## fourth intermediate in the aqueous cleavage of the Si-N bond of Si(NH2)F2-NH2 (a cluster model of silicon nitride) by acid hydrolysis with H3O⁺, 3 further explicit waters, etchant at 1 mol/L, associative path; at this point: adduct
B3LYP-D4/C-PCM results
Si–N distance to the leaving group: 1.898 angstrom
new Si–O bond length: 1.625 angstrom
new bond–leaving group bond angle: 96 °

## B2 NiAl [Pm-3m], Ti on Al's site
PBEsol results
remark: not checked against measurements
ΔEf at a hydrostatic volume change ΔV/V0 = -1.5%: 50 meV
ΔEf at a hydrostatic volume change ΔV/V0 = +1.5%: -47 meV
formation energy shift under -2% in-plane biaxial strain on (001): 54 meV
formation energy shift under +2% in-plane biaxial strain on (001): -31 meV
change in defect formation energy at -1% strain under uniaxial stress along [100]: 8 meV
change in defect formation energy at +1% strain under uniaxial stress along [100]: -6 meV

## beta-silicon nitride [P63/m], Ti_i center, spin-polarized, total moment 2 μB at charge state 0 and 1 μB at charge state -1, not the lowest-energy structure but a metastable one at charge state 0
HSE06 results
remark: one charge is never the lowest (negative U); such energies were too low in their lab check
vertical photoluminescence energy for electron capture at charge 0: 1.30 eV
vertical photoionization energy for electron emission from charge state -1: 3.15 eV
vertical PL energy, valence band hole captured by the defect at q = -1: 2.61 eV
E_abs for hole photoemission to the valence band from q = 0 (vertical): 4.46 eV

## gas-phase reaction AsMe2(hmds) → AsMe2 + hmds, hmds: bis(trimethylsilyl)amido
a collision-limit estimate on CCSD(T)//PBE0-D3(BJ) results
remark: not checked against measurements
log10 of an upper bound on the high-pressure rate constant in s⁻¹ at 200 °C: -11.9
log10 of an upper bound on the high-pressure rate constant in s⁻¹ at 300 °C: -6.2
log10 of an upper bound on the high-pressure rate constant in s⁻¹ at 400 °C: -2.2

## Ni(CO)4(ads) on NiSi(111) with Ni/Si termination
optB88-vdW//rev-vdW-DF2 results
remark: the same calculation in rev-vdW-DF2 missed its lab check on binding energies; some starts fell apart, so it may be short-lived
ΔG_ads (harmonic approximation, 200 °C, 10 Pa): 0.33 eV
ΔG_ads (harmonic approximation, 300 °C, 10 Pa): 0.62 eV
ΔG_ads (harmonic approximation, 400 °C, 10 Pa): 0.91 eV

## freestanding HfO2 membrane with (101) faces and 8 cation layers, derived from the polar oIII polymorph (Pca2_1), c as polar axis, positive polar surface functionalized with NH2⁻ and negative one with H⁺, areal density 1 per 36 Å² each
r2SCAN+rVV10 results
remark: not checked against measurements; sensitive to the arrangement of H; the k-mesh can miss a band edge
ionization potential E_vac − E_VBM at the positively polarized surface: 6.25 eV
ionisation energy I of the surface with negative bound charge: 5.89 eV
electron affinity of the positive polar surface: 1.99 eV
electron affinity E_vac − EC on the side with negative bound polarization charge: 1.64 eV
computed bandgap energy (counting any surface states): 4.3 eV

## clean surface of InGaZnO4 in the amorphous phase, surface In atom (bonded to 4 O; 4.2 Å below the adsorbate-free surface's top heavy atom) beside reacted F2 (split into F (on Ga and Zn) and F (on Zn)), adsorbed at an areal density of 0.86/nm²
r2SCAN ΔSCF on r2SCAN+rVV10 geometries results
remark: its lab check passed, but had no case like this; one small patch, and a learned potential made the glass; other products may be lower
In 3d5/2 relative binding energy (substrate line set to zero): 0.24 eV
initial-state contribution to the In 3d5/2 core-level shift relative to the substrate peak: 0.29 eV
In 3d5/2 final-state shift vs. the substrate line: -0.05 eV

## gas-phase reaction PH2(OiPr) → PH + iPrOH
transition-state theory on ωB97M-V//PBE0-D3(BJ) results
remark: not checked against measurements; the products need a change of spin
log10(k∞/s⁻¹) at 200 °C: -15.7
log10(k∞/s⁻¹) at 300 °C: -10.6
log10(k∞/s⁻¹) at 400 °C: -7.0

## W_5 cluster on monolayer MoSe2, most stable configuration found, no reaction with the surface
PBEsol results
remark: the same calculation in r2SCAN+rVV10 missed its lab check; rests on an intact structure that is metastable against reacting with the surface
energy gain per atom on clustering of isolated adatoms (positive if clustering is favorable): 3.60 eV
adatom detachment energy (one atom, final state an isolated adatom): 4.48 eV
fragmentation energy into adsorbed clusters of 3 and 2 atoms: 6.46 eV

## O vacancy near the interface of Hf0.5Zr0.5O2/SiO2 on Si(001), 3.7 Å into the amorphous Hf0.5Zr0.5O2 from interface 3, the second interface of SiO2 with Hf0.5Zr0.5O2, at a site bonded to 2 Hf + 1 Zr
HISS results
remark: one site in one model; a metastable level in HSE06; not converged with the cell's size; the same calculation in HSE06 missed its lab check
(+1/0) charge transition level above the Si VBM: 0.67 eV

## gas-phase dissociation SiF(NHMe) → SiF + NHMe
ωB97M-V//ωB97X-D3(BJ) results
remark: not checked against measurements
bond dissociation energy at 0 K: 4.44 eV

## gas-phase dissociative electron attachment e⁻ + LaCl2(NMe2) → LaCl(NMe2)⁻ + Cl
r2SCAN-D4//ωB97X-D3(BJ) results
remark: not checked against measurements
0 K thermochemical threshold energy: 4.51 eV

## Ni(PF3)4 adsorbate on a hydroxylated α-Al2O3(0001) surface with a bridging OH coverage of 15.3 per nm², not dissociated, surface concentration 0.73E14 cm-2
r2SCAN+rVV10 results
adsorbate charge state from Bader charge analysis (net charge, electron gain negative): -0.04 e
VL shift upon adsorption: 0.22 eV

## Ru (0001), bare, reaction MoCl5 → MoCl4* + Cl* at a full inhibitor layer of 3-hexyne (bound by hexyne → C6H9* + ½ H2; 3.2 per nm²), 1.57 nm² supercell, gas pressure 10 Pa
transition-state theory on optB88-vdW//r2SCAN+rVV10 results
remark: not checked against measurements; a product has no bond to the surface, and might desorb; an unconfirmed saddle; each molecule is taken to wait as the bound ion; with estimated vibrations
log kb (base 10, backward reaction, s⁻¹) at 400 °C: 6.7

## β-ZrF4(-111) surface, reaction Zr(CH3)* + F* + CH4(g) → Zr(CH3)2* + HF(g) at a top Zr atom (originally bonded to 6 F), 1.80 nm² surface cell
HSE06-D3(BJ)//r2SCAN+rVV10 results
remark: not checked against measurements
ligand-uptake reaction energy: 2.65 eV

## N(CH3)2* on Mo(111)
rev-vdW-DF2 results
sum of net atomic Bader charges over the adsorbate: -0.59 e
work-function difference between the surface with and without the adsorbate, one adsorbate per 1.2 nm²: -0.41 eV
highest-frequency harmonic mode of the adsorbate: 2917 cm⁻¹

## (100) face of silicon, 2×1 reconstructed and covered with one hydrogen per dimer atom, after 6.8 hydrogen atoms per square nanometer are swapped for chlorine, recoil ejection of Cl from the surface, outermost Cl atom with 1 Cl-Si bond to the surface, 5.111 eV recoil along the outward surface normal, 1.18 nm² cell, 0 K, single trajectory
r2SCAN molecular dynamics results
backward pull on the Cl atom 10.13 fs into the trajectory: 2.74 eV/Å
backward pull on the Cl atom 22.51 fs into the trajectory: 2.40 eV/Å
backward pull on the Cl atom 38.02 fs into the trajectory: 1.89 eV/Å
backward pull on the Cl atom 58.61 fs into the trajectory: 1.01 eV/Å
backward pull on the Cl atom 82.46 fs into the trajectory: 0.36 eV/Å

## α-cristobalite SiO2(101) with single silanols (one OH per surface Si) at 4.9 per nm², reaction O-SiMe3* + Si2Cl6 → O-Si(SiCl3)Cl2* + SiMe3Cl (inhibitor's displacement; following O-H* + SiMe3(NMe2) → O-SiMe3* + HNMe2; the grafted Si is bonded to one O of the surface; SiCl3 = trichlorosilyl), 1.63 nm² surface cell
r2SCAN+rVV10 results
ΔZPE‡ (transition state minus adsorbed state): 0.03 eV
ΔZPE of the transition state relative to the separated reactants: 0.03 eV
ΔE_ZPE of adsorption, prior to reaction: 0.00 eV
ΔE_ZPE of the overall reaction, from separated reactants to separated products: -0.01 eV

## structurally amorphous Ni2Si, static configuration from a melt quench
LDA + Kubo-Greenwood on PBEsol geometries results
remark: the same calculation in r2SCAN missed its lab check on glasses; a learned potential made the glass
zero-temperature resistivity: 121 μΩ cm

## SiCl* + H* → HCl* + Si* on CoSi (100), mixed Co–Si terminated surface
RPBE//rev-vdW-DF2 results
activation energy Ea (reference: reactants adsorbed separately): 1.06 eV

## reaction SiHBr* → SiH* + Br* on Si-terminated ZrSi2(021) (axes c < a < b)
optB88-vdW//rev-vdW-DF2 results
remark: the same calculation in rev-vdW-DF2 missed its lab check
activation energy from the adsorbed reactant: 0.25 eV

## Si0.5Ge0.5(100)-(2×1), with one H on each dimer atom, C atom (in C9H24HfN3; bonded to 3 H and N; one of 3 alike) of the adsorbed product of the step Si-H* + Hf(NEtMe)4 → Si-Hf(NEtMe)3* + HNEtMe, coverage 0.82 per nm²
r2SCAN on r2SCAN+rVV10 geometries results
remark: one random arrangement of the alloy; the product may have lower forms
Q_Bader of C (ground state): 0.39 e
Q_Bader of C (final state, incl. core-hole charge): -0.76 e
adsorbate Bader electron gain in the core-hole state (overstates charge transfer): 0.14
spread of the C 1s initial-state shifts across like atoms (highest minus lowest): 0.23 eV

## amorphous In-Ga-Zn oxide (In:Ga:Zn = 1:1:4), O atom (neighbours Zn at 1.89 Å (which has 4 O), Zn at 1.99 Å (4 O), Zn at 2.03 Å (4 O), Zn at 2.08 Å (4 O)), defect-free, quenched sample 4, 1 eV broadening, energy scale calibrated to ZnO's measured peak
LAK with a full core hole on r2SCAN geometries results
remark: not checked against measurements; a learned potential made the glass
O K-edge σ_abs at peak 1 of 2: 1.10 Mb
X-ray absorption cross-section σ at the 2nd of 2 O K-edge peaks: 0.52 Mb

## ion-pair production in the gas phase (e + W(CO)2(PH3) → CO⁺ + W(CO)(PH3)⁻ + e)
CCSD(T)//ωB97X-D3(BJ) results
remark: not checked against measurements; some of this molecule's thresholds have a large triples correction
0 K thermochemical threshold energy: 15.35 eV